Within r2SCAN, an In atom (bonded to 6 O; 3.92 Å from the defect) at an O vacancy holding one H (charge -1; as H on metal; the missing O was bonded to 3 In; nearest metals In at 1.9 Å, In at 2.0 Å, In at 2.4 Å, In at 2.7 Å and Zn at 4.0 Å) in amorphous indium zinc oxide with an atomic In:Zn ratio of 5:1 (remark: such values missed their lab check, which had only other elements; a learned potential made the glass; the structure isn't a minimum in HSE06; it may ionize in a larger cell; metals trap two of the electrons, and in HSE06 such forms are almost never as stable as charge +1) is found to have a C_Q(¹¹⁵In) of 139 MHz and a quadrupole asymmetry parameter η of 0.08.

An In atom (bonded to 5 O; 3.29 Å from the defect) at an O vacancy (charge +2; the missing O was bonded to 2 Ga and 3 Zn; nearest metals Zn at 2.1 Å, Ga at 2.2 Å, Zn at 2.4 Å, Zn at 2.4 Å and Ga at 2.8 Å) in amorphous InGaZnO4 of low density (5.53 g/cm³) was studied in LAK on r²SCAN geometries (remark: such values missed their lab check, which had only other elements; a learned potential made the glass; includes a lasting rearrangement of the glass), where its C_Q(¹¹⁵In) equals 183 MHz.

An In atom (bonded to 5 O at 2.09 to 2.30 Å) in amorphous InGaZnO_x (In/Ga/Zn molar ratio 1/3/2) (pristine, quenched model 3) was studied in LAK on r²SCAN geometries (remark: such values missed their lab check, which had only other elements; a learned potential made the glass; the sign means little, as η is near 1), where its C_Q(¹¹⁵In) equals 181 MHz.

Within r²SCAN with semicore states, an In atom (bonded to 5 O at 2.07 to 2.28 Å) in amorphous In-Ga-Zn oxide (In:Ga:Zn = 3:1:2) (defect-free, quenched sample 4) (remark: such values missed their lab check, which had only other elements; a learned potential made the glass) is found to have a C_Q(¹¹⁵In) of -322 MHz.

An In atom (bonded to 6 O; 3.12 Å from the defect) at interstitial H (charge +1; as a hydroxyl; nearest metals Ga at 2.3 Å, Zn at 2.5 Å, In at 2.7 Å, Ga at 2.7 Å and Zn at 2.8 Å) in amorphous InGaZnO_x (In/Ga/Zn molar ratio 2/1/1) was studied in HSE06 on r²SCAN geometries (remark: such values missed their lab check, which had only other elements; a learned potential made the glass), where its C_Q(¹¹⁵In) equals -189 MHz.

An In atom (with a share of the trapped electrons; neighbours O at 2.15, 2.18 and 2.18 Å; nearest metal In at 3.07 Å; 2.86 Å from the defect) at interstitial H (charge -1; as a hydroxyl; nearest metals Zn at 2.4 Å, Zn at 2.5 Å, In at 2.5 Å, Zn at 2.5 Å and In at 2.9 Å) in amorphous InGaZnO_x (In/Ga/Zn molar ratio 5/1/6) was studied in HSE06 on r²SCAN geometries (remark: such values missed their lab check, which had only other elements; a learned potential made the glass; metals trap two of the electrons, and in HSE06 such forms are almost never as stable as charge +1; includes a lasting rearrangement of the glass; the sign means little, as η is near 1), where its C_Q(¹¹⁵In) equals -375 MHz and its quadrupole asymmetry parameter η equals 0.90.

An In atom (bonded to 5 O; 3.55 Å from the defect) at an O vacancy holding one H (charge +1; as H on metal; the missing O was bonded to 3 In; nearest metals In at 1.8 Å, In at 2.1 Å, In at 3.5 Å, In at 3.6 Å and In at 3.6 Å) in amorphous In-Zn oxide (In:Zn = 2:1) was studied in LAK on r²SCAN geometries (remark: such values missed their lab check, which had only other elements; a learned potential made the glass; includes a lasting rearrangement of the glass; the sign means little, as η is near 1), where its C_Q(¹¹⁵In) equals 171 MHz.

Within r²SCAN with semicore states, an In atom (bonded to 6 O at 2.11 to 2.31 Å) in amorphous InGaZnO_x (In/Ga/Zn molar ratio 10/1/1) (pristine, quenched model 1) (remark: such values missed their lab check, which had only other elements; a learned potential made the glass; the sign means little, as η is near 1) is found to have a C_Q(¹¹⁵In) of -136 MHz.

Within HSE06 on r²SCAN geometries, an In atom (bonded to 5 O; 2.73 Å from the defect) at interstitial H (charge +1; as a hydroxyl; nearest metals In at 2.5 Å, In at 2.6 Å, In at 2.7 Å, In at 2.7 Å and In at 2.7 Å) in amorphous In2O3 (remark: such values missed their lab check, which had only other elements; a learned potential made the glass) is found to have a C_Q(¹¹⁵In) of 184 MHz.

Within LAK on r²SCAN geometries, an In atom (bonded to 5 O; 3.29 Å from the defect) at an O vacancy (charge +2; the missing O was bonded to 1 In, 1 Ga and 1 Zn; nearest metals In at 2.8 Å, Zn at 2.9 Å, Ga at 3.1 Å, In at 3.3 Å and Ga at 3.5 Å) in amorphous InGaZnO_x (In/Ga/Zn molar ratio 2/3/1) (remark: such values missed their lab check, which had only other elements; a learned potential made the glass; includes a lasting rearrangement of the glass; the sign means little, as η is near 1) is found to have a C_Q(¹¹⁵In) of -159 MHz.

An In atom (bonded to 5 O; 3.82 Å from the defect) at interstitial H (charge -1; as a hydroxyl; nearest metals In at 2.6 Å, In at 2.6 Å, Zn at 2.7 Å, Zn at 2.8 Å and Zn at 3.0 Å) in amorphous InGaZnO_x (In/Ga/Zn molar ratio 2/1/2) was studied in r2SCAN (remark: such values missed their lab check, which had only other elements; a learned potential made the glass; it may ionize in a larger cell; metals trap two of the electrons, and in HSE06 such forms are almost never as stable as charge +1; includes a lasting rearrangement of the glass), where its C_Q(¹¹⁵In) equals 231 MHz and its quadrupole asymmetry parameter η equals 0.66.

Within LAK on r²SCAN geometries, an In atom (bonded to 5 O at 2.04 to 2.19 Å) in amorphous InGaZnO_x (In/Ga/Zn molar ratio 2/2/1) (pristine, quenched model 6) (remark: such values missed their lab check, which had only other elements; a learned potential made the glass; the sign means little, as η is near 1) is found to have a C_Q(¹¹⁵In) of -225 MHz.